Calculated properties

Q: What does r²SCAN give for Ir4PdB4 (P-1, #2)?
A: The shortest B–B distance is 1.84 Å, the closest Ir–B contact distance is 2.02 Å and the closest Pd–B contact distance is 2.28 Å.

Task: estimate the r2SCAN+rVV10 result for SnAs2Te4 (Cmcm, #63).
Answer: closest As–Te contact distance 2.75 Å and closest Sn–Te contact distance 2.89 Å

Q: What does r²SCAN give for Rb3DyHo2O6 (C2/m)?
A: The closest Ho–O contact distance is 2.30 Å, the closest Dy–O contact distance is 2.31 Å and the closest Rb–O contact distance is 2.90 Å.

Task: estimate the r2SCAN+rVV10 result for TlOsBr6 (C2/c, #15).
Answer: closest Os–Br contact distance 2.46 Å and closest Tl–Br contact distance 3.29 Å

Task: estimate the r²SCAN result for Sr3O2F (Cmcm).
Answer: closest Sr–O contact distance 2.45 Å and closest Sr–F contact distance 2.56 Å

Task: estimate the r2SCAN+rVV10 result for Ac2MgNpS6 (P21/c, #14).
Answer: closest Mg–S contact distance 2.54 Å, closest Np–S contact distance 2.65 Å and closest Ac–S contact distance 2.98 Å

Task: estimate the r²SCAN result for Sc2CoRhGa4 (Amm2, #38).
Answer: closest Co–Ga contact distance 2.43 Å, closest Rh–Ga contact distance 2.52 Å, closest Sc–Co contact distance 2.68 Å and closest Sc–Rh contact distance 2.69 Å

Q: What does r2SCAN+rVV10 give for Tl2MnGeTe4 (I-42m, #121)?
A: The closest Ge–Te contact distance is 2.62 Å, the closest Mn–Te contact distance is 2.75 Å and the shortest Tl–Tl distance is 3.47 Å.

Q: What does r²SCAN give for Ca2Zn3Ge (Pmc21)?
A: The shortest Zn–Zn distance is 2.56 Å, the closest Zn–Ge contact distance is 2.59 Å, the closest Ca–Ge contact distance is 3.05 Å and the closest Ca–Zn contact distance is 3.06 Å.

Q: What does r2SCAN+rVV10 give for C10H13NO (P21, #4)?
A: The closest H–N contact distance is 1.02 Å, the closest C–H contact distance is 1.08 Å, the closest C–O contact distance is 1.24 Å and the shortest C–C distance is 1.39 Å.

Q: What does r²SCAN give for Nd5Ni6In11 (Cmmm, #65)?
A: The shortest Ni–Ni distance is 2.43 Å, the closest Ni–In contact distance is 2.58 Å and the closest Nd–Ni contact distance is 2.86 Å.

Task: estimate the r2SCAN+rVV10 result for C10H8N6Se2Zn (C2/c).
Answer: closest C–H contact distance 1.08 Å, closest C–N contact distance 1.17 Å, closest C–Se contact distance 1.76 Å and closest Zn–N contact distance 1.91 Å

Q: What does r²SCAN give for RhPt3In (Cmcm, #63)?
A: The closest Pt–In contact distance is 2.78 Å, the shortest Pt–Pt distance is 2.79 Å and the closest Rh–Pt contact distance is 2.79 Å.

Task: estimate the r2SCAN+U result for Ag2Ni2SbO6 (C2/m).
Answer: closest Sb–O contact distance 1.97 Å, closest Ni–O contact distance 2.00 Å and closest Ag–O contact distance 2.06 Å

Task: estimate the r2SCAN+rVV10 result for Tl2TiS3 (P21/m, #11).
Answer: closest Ti–S contact distance 2.32 Å and closest Tl–S contact distance 2.91 Å

Q: What does r²SCAN give for BaEuF5 (C2/c, #15)?
A: The closest Eu–F contact distance is 2.29 Å and the closest Ba–F contact distance is 2.69 Å.

Task: estimate the r²SCAN result for Ca6AuGa5 (Cmmm).
Answer: closest Ca–Ga contact distance 3.11 Å and closest Ca–Au contact distance 3.12 Å

Q: What does r2SCAN+U give for CaVF4 (C2/c, #15)?
A: The closest V–F contact distance is 2.00 Å and the closest Ca–F contact distance is 2.24 Å.

Q: What does r²SCAN give for ScMg4In5 (P4/mmm, #123)?
A: The closest Mg–In contact distance is 3.13 Å and the closest Sc–In contact distance is 3.14 Å.

Q: What does r²SCAN give for Tm(SO4)(OH) (P21/c, #14)?
A: The closest H–O contact distance is 0.97 Å, the closest S–O contact distance is 1.46 Å and the closest Tm–O contact distance is 2.20 Å.

Task: estimate the r²SCAN result for Y8RhCu2 (C2/m, #12).
Answer: closest Y–Cu contact distance 2.73 Å and closest Y–Rh contact distance 2.89 Å

Q: What does r²SCAN give for Sc10Sb3As3 (P-62m, #189)?
A: The closest Sc–As contact distance is 2.75 Å, the closest Sc–Sb contact distance is 2.80 Å and the shortest Sc–Sc distance is 2.81 Å.

Q: What does r2SCAN+U+rVV10 give for NH4MnPO4·H2O (Pmn21)?
A: The closest H–O contact distance is 0.98 Å, the closest N–H contact distance is 1.03 Å, the closest P–O contact distance is 1.52 Å and the closest Mn–O contact distance is 2.11 Å.

Task: estimate the r2SCAN+rVV10 result for Co5PdSe12 (C2/m).
Answer: closest Co–Se contact distance 2.35 Å and closest Pd–Se contact distance 2.49 Å